{"formula": "gas-phase reaction RuF3 + SiH4 → RuHF2 + SiH3F", "xc": "transition-state theory on CCSD(T)//PBE0-D3(BJ)", "remark": "not checked against measurements; the reactants first form a complex; oxidative addition wasn't searched; at the collision or kT/h limit", "log10 k_eff (s⁻¹) per molecule at 100 Pa co-reactant pressure and 200 °C": 6.9}
{"formula": "the gas-phase reaction Ga(NEt2)3 + H2S → Ga(NEt2)2(SH) + HNEt2", "xc": "transition-state theory on PBE0-D3(BJ)", "remark": "not checked against measurements; the reactants first form a complex; the barrier from the reactants' complex may be much higher", "log10 k_eff (s⁻¹) per molecule at 100 Pa co-reactant pressure and 200 °C": 3.0, "log10 k_eff (s⁻¹) per molecule at 100 Pa co-reactant pressure and 300 °C": 2.7, "log10 k_eff (s⁻¹) per molecule at 100 Pa co-reactant pressure and 400 °C": 2.6}
{"formula": "the gas-phase reaction As(OiPr)3 + H2O → As(OH)(OiPr)2 + iPrOH", "xc": "transition-state theory on r²SCAN-D4//PBE0-D3(BJ)", "remark": "not checked against measurements; the barrier from the reactants' complex may be much higher", "log10 k_eff (s⁻¹) per molecule at 100 Pa co-reactant pressure and 200 °C": -7.5, "log10 k_eff (s⁻¹) per molecule at 100 Pa co-reactant pressure and 300 °C": -5.9, "log10 k_eff (s⁻¹) per molecule at 100 Pa co-reactant pressure and 400 °C": -4.7}
{"formula": "gas-phase reaction PH3 + NH3 → PH2(NH2) + H2", "xc": "transition-state theory on ωB97M(2)//PBE0-D3(BJ)", "remark": "not checked against measurements; the barrier from the reactants' complex may be much higher", "log10 k_eff (s⁻¹) per molecule at 100 Pa co-reactant pressure and 200 °C": -26.5, "log10 k_eff (s⁻¹) per molecule at 100 Pa co-reactant pressure and 300 °C": -21.3, "log10 k_eff (s⁻¹) per molecule at 100 Pa co-reactant pressure and 400 °C": -17.6}
{"formula": "gas-phase reaction In(OiPr)3 + NH3 → In(NH2)(OiPr)2 + iPrOH", "xc": "transition-state theory on CCSD(T)//PBE0-D3(BJ)", "remark": "not checked against measurements; the saddle lies below the separated products; the reactants first form a complex; the barrier from the reactants' complex may be much higher", "log10 k_eff (s⁻¹) per molecule at 100 Pa co-reactant pressure and 200 °C": 6.0, "log10 k_eff (s⁻¹) per molecule at 100 Pa co-reactant pressure and 300 °C": 5.4, "log10 k_eff (s⁻¹) per molecule at 100 Pa co-reactant pressure and 400 °C": 5.0}
{"formula": "gas-phase reaction TiI4 + SiH4 → TiHI3 + SiH3I", "xc": "transition-state theory on ωB97M(2)//PBE0-D3(BJ)", "remark": "not checked against measurements; the saddle lies below the separated products", "log10 k_eff (s⁻¹) per molecule at 100 Pa co-reactant pressure and 200 °C": -10.6, "log10 k_eff (s⁻¹) per molecule at 100 Pa co-reactant pressure and 300 °C": -8.2, "log10 k_eff (s⁻¹) per molecule at 100 Pa co-reactant pressure and 400 °C": -6.6}
{"formula": "gas-phase reaction ReO3Me + NH3 → ReO3(NH2) + CH4", "xc": "transition-state theory on CCSD(T)//PBE0-D3(BJ)", "remark": "not checked against measurements; the barrier from the reactants' complex may be much higher", "log10 k_eff (s⁻¹) per molecule at 100 Pa co-reactant pressure and 200 °C": -16.1, "log10 k_eff (s⁻¹) per molecule at 100 Pa co-reactant pressure and 300 °C": -12.8, "log10 k_eff (s⁻¹) per molecule at 100 Pa co-reactant pressure and 400 °C": -10.4}
{"formula": "gas-phase reaction Mo(NEt2)6 + NH3 → Mo(NH2)(NEt2)5 + HNEt2", "xc": "transition-state theory on PBE0-D3(BJ)", "remark": "not checked against measurements; a species has a lower, rearranged form; the barrier from the reactants' complex may be much higher", "log10 k_eff (s⁻¹) per molecule at 100 Pa co-reactant pressure and 200 °C": -31.6, "log10 k_eff (s⁻¹) per molecule at 100 Pa co-reactant pressure and 300 °C": -25.8, "log10 k_eff (s⁻¹) per molecule at 100 Pa co-reactant pressure and 400 °C": -21.7}
{"formula": "gas-phase reaction InMe3 + NH3 → InMe2(NH2) + CH4", "xc": "transition-state theory on CCSD(T)//PBE0-D3(BJ)", "remark": "not checked against measurements; the barrier from the reactants' complex may be much higher", "log10 k_eff (s⁻¹) per molecule at 100 Pa co-reactant pressure and 200 °C": -5.7, "log10 k_eff (s⁻¹) per molecule at 100 Pa co-reactant pressure and 300 °C": -4.2, "log10 k_eff (s⁻¹) per molecule at 100 Pa co-reactant pressure and 400 °C": -3.1}
{"formula": "the gas-phase reaction Rh(C5Me5)(chd) + H2 → RhH(chd) + C5Me5H", "case": "chd: 1,3-cyclohexadiene", "xc": "transition-state theory on ωB97M(2)//PBE0-D3(BJ)", "remark": "not checked against measurements; the saddle lies below the separated products; far from the other functionals; oxidative addition wasn't searched", "log10 k_eff (s⁻¹) per molecule at 100 Pa co-reactant pressure and 200 °C": -20.2, "log10 k_eff (s⁻¹) per molecule at 100 Pa co-reactant pressure and 300 °C": -14.8, "log10 k_eff (s⁻¹) per molecule at 100 Pa co-reactant pressure and 400 °C": -11.7}
{"formula": "gas-phase reaction FeCp2 + H2O → FeCp(OH) + CpH", "xc": "transition-state theory on r²SCAN-D4//PBE0-D3(BJ)", "remark": "not checked against measurements; the products need a change of spin; the barrier from the reactants' complex may be much higher", "log10 k_eff (s⁻¹) per molecule at 100 Pa co-reactant pressure and 200 °C": -15.5, "log10 k_eff (s⁻¹) per molecule at 100 Pa co-reactant pressure and 300 °C": -12.0, "log10 k_eff (s⁻¹) per molecule at 100 Pa co-reactant pressure and 400 °C": -9.5}
{"formula": "gas-phase reaction PCl3 + NH3 → PCl2(NH2) + HCl", "xc": "transition-state theory on r²SCAN-D4//PBE0-D3(BJ)", "remark": "not checked against measurements; the barrier from the reactants' complex may be much higher", "log10 k_eff (s⁻¹) per molecule at 100 Pa co-reactant pressure and 200 °C": -0.6, "log10 k_eff (s⁻¹) per molecule at 100 Pa co-reactant pressure and 300 °C": -0.1, "log10 k_eff (s⁻¹) per molecule at 100 Pa co-reactant pressure and 400 °C": 0.3}
{"formula": "gas-phase reaction Ir(acac)(chd) + H2 → IrH(chd) + Hacac", "case": "acac: acetylacetonato, chd: 1,3-cyclohexadiene", "xc": "transition-state theory on ωB97M-V", "remark": "not checked against measurements; the saddle lies below the separated products; oxidative addition wasn't searched", "log10 k_eff (s⁻¹) per molecule at 100 Pa co-reactant pressure and 200 °C": -8.3, "log10 k_eff (s⁻¹) per molecule at 100 Pa co-reactant pressure and 300 °C": -6.2, "log10 k_eff (s⁻¹) per molecule at 100 Pa co-reactant pressure and 400 °C": -4.6}
{"formula": "gas-phase reaction SbF3 + NH3 → SbF2(NH2) + HF", "xc": "transition-state theory on PBE0-D3(BJ)", "remark": "not checked against measurements; the saddle lies below the separated products; the barrier from the reactants' complex may be much higher", "log10 k_eff (s⁻¹) per molecule at 100 Pa co-reactant pressure and 200 °C": 0.3, "log10 k_eff (s⁻¹) per molecule at 100 Pa co-reactant pressure and 300 °C": 0.7, "log10 k_eff (s⁻¹) per molecule at 100 Pa co-reactant pressure and 400 °C": 1.1}
{"formula": "the gas-phase reaction Ru(hfac)2 + H2O → Ru(OH)(hfac) + Hhfac", "case": "hfac: hexafluoroacetylacetonato", "xc": "transition-state theory on r²SCAN-D4//PBE0-D3(BJ)", "remark": "not checked against measurements; the saddle lies below the separated products; a ground state's spin is unsure; a lower saddle may have been missed; the barrier from the reactants' complex may be much higher", "log10 k_eff (s⁻¹) per molecule at 100 Pa co-reactant pressure and 200 °C": -9.1, "log10 k_eff (s⁻¹) per molecule at 100 Pa co-reactant pressure and 300 °C": -7.1, "log10 k_eff (s⁻¹) per molecule at 100 Pa co-reactant pressure and 400 °C": -5.6}
{"formula": "gas-phase reaction Sb(NMe2)3 + HF → SbF(NMe2)2 + HNMe2", "xc": "transition-state theory on PBE0-D3(BJ)", "remark": "not checked against measurements; the reactants first form a complex; the barrier from the reactants' complex may be much higher; at the collision or kT/h limit", "log10 k_eff (s⁻¹) per molecule at 100 Pa co-reactant pressure and 200 °C": 6.9}